Calculated properties

| compound | symmetry | method | result |
|---|---|---|---|
| rhombohedral Sn<sub>4</sub>As<sub>3</sub> | R-3m | r2SCAN+rVV10 | states at the Fermi level 0.26 per eV per atom |
| tetragonal Sr<sub>2</sub>Rh<sub>3</sub>AuSn<sub>4</sub> | P-4m2 | r2SCAN | states at Fermi level with spin-orbit coupling 0.57 per eV per atom |
| monoclinic Ca<sub>2</sub>Zn<sub>2</sub>Al | C2/m | r2SCAN | interband ε2 (3 eV) 6.8; interband ε2 (5 eV) 4.1 |
| HfNb3Cr8 | P3m1 | r2SCAN | states at Fermi level with spin-orbit coupling 0.59 per eV per atom; cohesive energy with spin-orbit coupling 4.27 eV/atom |
| tetragonal La<sub>2</sub>ScSnO | P4/mmm | r2SCAN | elastic constant (C11) 118 GPa; elastic constant (C12) 12.4 GPa; elastic constant (C13) 63.6 GPa; elastic constant (C33) 158 GPa; elastic constant (C44) 52.2 GPa; elastic constant (C66) 11.1 GPa |
| hexagonal TlLuS<sub>2</sub> | P6<sub>3</sub>/mmc | r2SCAN+rVV10 | field gradient Vzz (S) 1.11 ×10²¹ V/m²; field gradient's asymmetry (S) 0.00; quadrupole coupling size (S) 1.87 MHz; highest NQR line (S) 0.934 MHz |
| monoclinic Cs<sub>2</sub>SnTeS<sub>2</sub> | C2/m | HSE06 | calculated least direct gap 2.71 eV; calculated band gap with spin-orbit coupling 2.46 eV; calculated least direct gap with spin-orbit coupling 2.60 eV |
| zirconium copper tin carbide Zr₄CuSnC₂ | P6̄m2 | r2SCAN | volume 17.0 Å³/atom |
| orthorhombic Ca<sub>2</sub>Mg<sub>3</sub>Pd<sub>4</sub> | Cmce | r2SCAN | nearest neighbours (Mg–Pd) 2.61 Å; nearest neighbours (Ca–Pd) 2.93 Å |
| triclinic K<sub>2</sub>Cu(SeO<sub>4</sub>)<sub>2</sub> | P-1 | HSE06 | calculated least direct gap 4.63 eV |
| tetragonal ZrPd<sub>2</sub>Zn<sub>3</sub> | P4mm | r2SCAN | interband ε2 (0.5 eV) 117; interband ε2 (0.75 eV) 55; interband ε2 (1 eV) 41; interband ε2 (1.25 eV) 23; interband ε2 (1.5 eV) 15; interband ε2 (2 eV) 11 |
| SrVAsO6 | P-31c | r2SCAN | electron mass (in the ab plane) 0.95 m_e |
| orthorhombic In<sub>7</sub>Bi<sub>3</sub> | Cmmm | r2SCAN+rVV10 | formation energy 0.04 eV/atom |
| KRhF6 | R-3 | r2SCAN | mean electron effective mass 40.00 m_e |
| triclinic C<sub>2</sub>H<sub>4</sub>CuN<sub>8</sub>O<sub>2</sub> | P-1 | r2SCAN+rVV10 | electrons per atom (filled shells, N 2p) 3.2; band centre from the valence band top (filled shells, N 2p) -4.40 eV; electrons per atom (filled shells, H 1s) 0.4; band centre from the valence band top (filled shells, H 1s) -7.74 eV |
| C14H11F2N3S | P-1 | r2SCAN+rVV10 | formation energy -0.09 eV/atom |
| orthorhombic Co<sub>13</sub>Ga<sub>3</sub> | Amm2 | r2SCAN | states at the Fermi level per eV per atom of its element (Co 3d) 0.45; states at the Fermi level per eV per atom of its element (Ga 4s) 0.041; states at the Fermi level per eV per atom of its element (Ga 4p) 0.22 |
| orthorhombic SrSO<sub>4</sub> | Cmcm | r2SCAN | electron density of states mass 0.51 m_e; effective density of conduction states at 300 K 9.1e+18 per cm³; distance to the next conduction band 1.96 eV; hole mass 5.0 m_e; hole density of states mass 8.0 m_e; effective density of valence states at 300 K 5.7e+20 per cm³ |
| rhombohedral PdCrF<sub>6</sub> | R-3 | HSE06 | sizes of the largest moments within atomic spheres (Cr) 2.35 μB; sizes of the largest moments within atomic spheres (Pd) 0.63 μB |
| rhombohedral C<sub>6</sub>H<sub>38</sub>B<sub>2</sub>MgN<sub>18</sub> | R-3 | r2SCAN+rVV10 | electrons per atom (filled shells, H 1s) 0.6; band centre from the valence band top (filled shells, H 1s) -5.64 eV |
| tetragonal Fr<sub>2</sub>Cu<sub>2</sub>TiS<sub>4</sub> | P4<sub>2</sub>/mcm | r2SCAN+rVV10 | calculated least direct gap 2.01 eV; calculated band gap with spin-orbit coupling 1.75 eV; calculated least direct gap with spin-orbit coupling 1.99 eV |
| Cs2PoO3 | P-3 | r2SCAN + spin-orbit coupling | valence spin splitting 0.00 meV; valence spin splitting coefficient α 0.00 eV Å; conduction spin splitting 0.00 meV; conduction spin splitting coefficient α 0.00 eV Å |
| rhombohedral Sc<sub>3</sub>O<sub>3</sub>(PO<sub>4</sub>) | R3m | r2SCAN | bulk over shear modulus 3.43; longitudinal sound speed 7.42 km/s; transverse sound speed 3.40 km/s; mean sound speed 3.83 km/s; Debye temperature 484 K; minimum lattice thermal conductivity 1.4 W/(m K) |
| CaTiAs2 | R-3m | r2SCAN | interband ε2 (0.5 eV) 5.7; interband ε2 (0.75 eV) 18; interband ε2 (1 eV) 21; interband ε2 (1.25 eV) 21; interband ε2 (1.5 eV) 18; interband ε2 (2 eV) 8.1 |